First-principles data

At the DFT-PBEsol level, Zr2HfC3 (Immm) shows a calculated band gap of 0.00 eV.

According to r²SCAN+SOC, TlHg$_2$CuTe$_4$ (Cm) has a formation energy of -0.18 eV per atom.